Si(111) surface with each topmost Si atom bonded to one H atom, etch step (*Si)GeI3 → *SiI + GeI2(g) (GeI2 leaving), periodic slab with a lateral area of 1.15 nm²
functional: r2SCAN+rVV10
zero-point correction to the activation barrier: -0.02 eV
zero-point correction to the reaction energy (to the separated products): -0.02 eV

amorphous SiO₂ surface with 4.1 OH nm⁻², etch step (*O)SiF3 + HF(g) → *OH + SiF4(g) (HF breaking the last Si-O back bond; once the site has reacted with 2 HF), four-coordinate silicon site, initial bond distances 1.57, 1.57 and 1.57 Å to fluorine and 1.59 Å to oxygen, 1.45 nm² cell
functional: r2SCAN+rVV10
remark: one patch of a glass that a learned potential made; one site of one small amorphous model; the surface is metastable, as it has a lower form
ZPE(TS) − ZPE(adsorbed state): -0.07 eV
zero-point energy correction to the transition-state energy, relative to the separated reactants: 0.01 eV
ZPE correction to E_ads before reaction: 0.08 eV
reaction ZPE change, ΔZPE_rxn (separated products minus separated reactants): 0.07 eV

otherwise H-terminated Ge(001)-(2×1), reaction B2H6(g) → BH3* + BH3(g) (dissociative adsorption; one BH3 stays on the Ge atom) at the two atoms of one dimer (bare Ge and bare Si), 2.56 nm² slab cell
functional: r2SCAN+rVV10
remark: the saddle covers only part of the step
change in activation energy on including ZPE, with the adsorbed state as the initial state: -0.06 eV
zero-point energy correction to the transition-state energy relative to the separated reactants: -0.04 eV